compound & space group & system & experiment & functional & remark & result \\
\hline
Ba2PbSr3B2N6 & I4mm & - & - & HSE06 & - & optical absorption threshold at 10 per micron 2.804 eV; power reflection coefficient at 589 nm 18.92 %; index of refraction n for 589 nm light 2.526; k (589 nm) 0.171; index of refraction n for 193 nm light 2.120; k (193 nm) 1.212 \\
ordered Cu2HfSe2.5S0.5 & Pm & - & - & B1WC & - & optical absorption threshold at 10 per micron 2.465 eV; power reflection coefficient at 589 nm 31.05 %; index of refraction n for 589 nm light 3.493; k (589 nm) 0.279; index of refraction n for 193 nm light 2.128; k (193 nm) 1.410 \\
ordered PbHf0.5Zr0.5O3 & R-3 & - & - & PBEsol & - & optical absorption threshold at 10 per micron 3.117 eV; power reflection coefficient at 589 nm 21.93 %; index of refraction n for 589 nm light 2.761; k (589 nm) 0.000; index of refraction n for 193 nm light 2.332; k (193 nm) 2.062 \\
Sn3Ba2O8 & C2/m & - & - & r2SCAN & - & optical absorption threshold at 10 per micron 4.492 eV; power reflection coefficient at 589 nm 10.16 %; index of refraction n for 589 nm light 1.936; k (589 nm) 0.000; index of refraction n for 193 nm light 2.306; k (193 nm) 0.462 \\
SrYLuF8 & C2 & - & - & r2SCAN & - & optical absorption threshold at 10 per micron 8.676 eV; power reflection coefficient at 589 nm 4.855 %; index of refraction n for 589 nm light 1.565; k (589 nm) 0.000; index of refraction n for 193 nm light 1.694; k (193 nm) 0.000 \\
Sn2MgO3 & Pmn21 & - & - & PBEsol & - & optical absorption threshold at 10 per micron 1.628 eV; power reflection coefficient at 589 nm 28.02 %; index of refraction n for 589 nm light 2.977; k (589 nm) 0.853; index of refraction n for 193 nm light 1.561; k (193 nm) 1.130 \\
BeCd4MgS3Te3 & Cm & - & - & AK13 & - & optical absorption threshold at 10 per micron 3.490 eV; power reflection coefficient at 589 nm 17.48 %; index of refraction n for 589 nm light 2.437; k (589 nm) 0.000; index of refraction n for 193 nm light 2.278; k (193 nm) 1.502 \\
zinc metastannate & R-3c & - & - & HSE06 & - & optical absorption threshold at 10 per micron 4.738 eV; power reflection coefficient at 589 nm 9.975 %; index of refraction n for 589 nm light 1.923; k (589 nm) 0.000; index of refraction n for 193 nm light 2.110; k (193 nm) 0.292 \\
corundum-type indium oxide & - & - & In2O3 (Ia-3): refractive index 1.95 (at 1250 nm) & HSEsol & - & optical absorption threshold at 10 per micron 3.784 eV; power reflection coefficient at 589 nm 11.85 %; index of refraction n for 589 nm light 2.050; k (589 nm) 0.000; index of refraction n for 193 nm light 2.193; k (193 nm) 0.489 \\
In2BaO4 & P21/m & - & - & GW (G0W0@HSE06) & - & optical absorption threshold at 10 per micron 5.030 eV; power reflection coefficient at 589 nm 9.595 %; index of refraction n for 589 nm light 1.897; k (589 nm) 0.000; index of refraction n for 193 nm light 2.267; k (193 nm) 0.455 \\
Cs2NiBrCl5 & I4mm & I substituting for Cl (site 1 of 2), 20% I & - & LDA & - & optical absorption threshold at 10 per micron 0.990 eV; index of refraction n for 193 nm light 2.359; k (193 nm) 0.362 \\
pyrochlore lutetium stannate & - & - & - & r2SCAN & - & optical absorption threshold at 10 per micron 5.102 eV; power reflection coefficient at 589 nm 11.69 %; index of refraction n for 589 nm light 2.039; k (589 nm) 0.000; index of refraction n for 193 nm light 2.594; k (193 nm) 0.355 \\
InAlGa3Sb5 & Cm & - & - & r2SCAN & - & optical absorption threshold at 10 per micron 1.662 eV; power reflection coefficient at 589 nm 42.53 %; index of refraction n for 589 nm light 4.178; index of refraction n for 193 nm light 0.805; k (193 nm) 2.283 \\
In2Ga3BAs6 & Pm & - & - & HSE06 & - & optical absorption threshold at 10 per micron 2.273 eV; power reflection coefficient at 589 nm 34.81 %; index of refraction n for 589 nm light 3.850; k (589 nm) 0.318; index of refraction n for 193 nm light 1.644; k (193 nm) 2.800 \\
Ba2MgH6 & P-3m1 & - & - & r2SCAN+D3(BJ) & - & optical absorption threshold at 10 per micron 4.180 eV; power reflection coefficient at 589 nm 14.16 %; index of refraction n for 589 nm light 2.207; k (589 nm) 0.000; index of refraction n for 193 nm light 1.950; k (193 nm) 1.467 \\
SnTiHfS6 & Cm & - & - & rev-vdW-DF2 & - & optical absorption threshold at 10 per micron 1.306 eV; power reflection coefficient at 589 nm 38.41 %; index of refraction n for 589 nm light 3.316; k (589 nm) 1.705; index of refraction n for 193 nm light 2.038; k (193 nm) 2.088 \\
ordered Na0.25Li0.75TiIrSn & P-43m & - & - & HSE06 & - & optical absorption threshold at 10 per micron 2.211 eV; power reflection coefficient at 589 nm 45.13 %; index of refraction n for 589 nm light 5.091; k (589 nm) 0.116; index of refraction n for 193 nm light 2.067; k (193 nm) 2.747 \\
M'-yttrium tantalate & P2/c & - & - & r2SCAN & - & optical absorption threshold at 10 per micron 5.176 eV; power reflection coefficient at 589 nm 13.59 %; index of refraction n for 589 nm light 2.168; k (589 nm) 0.000; index of refraction n for 193 nm light 2.494; k (193 nm) 0.951 \\
CaH4O2Br2 & C2/m & - & - & PBEsol & - & optical absorption threshold at 10 per micron 5.436 eV; power reflection coefficient at 589 nm 6.704 %; index of refraction n for 589 nm light 1.699; k (589 nm) 0.000; index of refraction n for 193 nm light 2.298; k (193 nm) 0.495 \\
Sr3Ta2O8 & R-3m & - & - & GW (G0W0@HSE06) & - & optical absorption threshold at 10 per micron 7.548 eV; power reflection coefficient at 589 nm 8.619 %; index of refraction n for 589 nm light 1.831; k (589 nm) 0.000; index of refraction n for 193 nm light 2.185; k (193 nm) 0.000 \\
ordered Cd0.2Hg0.2Mg0.5Zn0.1Se & Pm & - & - & HSE06 & - & optical absorption threshold at 10 per micron 3.181 eV; power reflection coefficient at 589 nm 22.32 %; index of refraction n for 589 nm light 2.763; index of refraction n for 193 nm light 2.555; k (193 nm) 1.879 \\
Al6AsP5 & R3 & - & - & HSE06 & - & optical absorption threshold at 10 per micron 4.076 eV; power reflection coefficient at 589 nm 23.62 %; index of refraction n for 589 nm light 2.891; k (589 nm) 0.000; k (193 nm) 3.060 \\
CdCu2GeSe2S2 & Fmm2 & - & - & mBJ & - & optical absorption threshold at 10 per micron 1.744 eV; power reflection coefficient at 589 nm 25.95 %; index of refraction n for 589 nm light 2.803; k (589 nm) 0.823; index of refraction n for 193 nm light 2.349; k (193 nm) 1.516 \\
silver phosphate & R3c & - & Ag3PO4 (cubic H2_1, P-43n): refractive index 1.975 (at 589 nm) & HSE06 & doubtful & optical absorption threshold at 10 per micron 5.199 eV; power reflection coefficient at 589 nm 8.702 %; index of refraction n for 589 nm light 1.837; k (589 nm) 0.008; index of refraction n for 193 nm light 2.168; k (193 nm) 0.454 \\
Cd2Hg4S3Se3 & Cm & - & - & r2SCAN & - & optical absorption threshold at 10 per micron 1.857 eV; power reflection coefficient at 589 nm 27.17 %; index of refraction n for 589 nm light 2.993; k (589 nm) 0.703; index of refraction n for 193 nm light 1.745; k (193 nm) 1.357 \\
GaAgP2Se4S2 & C2 & - & - & LDA & - & optical absorption threshold at 10 per micron 2.164 eV; power reflection coefficient at 589 nm 34.01 %; index of refraction n for 589 nm light 3.757; k (589 nm) 0.380; index of refraction n for 193 nm light 2.089; k (193 nm) 2.220 \\
AlAgNaBS4 & C2 & - & - & DSH & - & optical absorption threshold at 10 per micron 4.806 eV; power reflection coefficient at 589 nm 15.68 %; index of refraction n for 589 nm light 2.311; k (589 nm) 0.000; index of refraction n for 193 nm light 2.847; k (193 nm) 1.045 \\
beta-zinc pyrovanadate & - & - & - & PBEsol & - & optical absorption threshold at 10 per micron 2.241 eV; index of refraction n for 589 nm light 3.224; k (589 nm) 0.154; index of refraction n for 193 nm light 1.760 \\
Sc2SbAsO8 & P-1 & - & - & M06-HF & - & optical absorption threshold at 10 per micron 12.81 eV; power reflection coefficient at 589 nm 5.790 %; index of refraction n for 589 nm light 1.634; k (589 nm) 0.000; index of refraction n for 193 nm light 1.694; k (193 nm) 0.000 \\
InCrBF6 & P1 & - & - & PBEsol & - & optical absorption threshold at 10 per micron 3.009 eV; power reflection coefficient at 589 nm 7.389 %; index of refraction n for 589 nm light 1.746; k (589 nm) 0.024; index of refraction n for 193 nm light 1.318; k (193 nm) 0.717 \\
ordered Sn0.125Ge0.25Si0.625 & I-42m & - & - & r2SCAN & - & optical absorption threshold at 10 per micron 2.275 eV; power reflection coefficient at 589 nm 41.79 %; index of refraction n for 589 nm light 4.646; k (589 nm) 0.216; index of refraction n for 193 nm light 0.904; k (193 nm) 2.607 \\
GaAgP2Se6 & C2 & - & - & HSE06+D3 & - & optical absorption threshold at 10 per micron 3.025 eV; power reflection coefficient at 589 nm 25.74 %; index of refraction n for 589 nm light 3.058; k (589 nm) 0.067; index of refraction n for 193 nm light 2.327; k (193 nm) 1.813 \\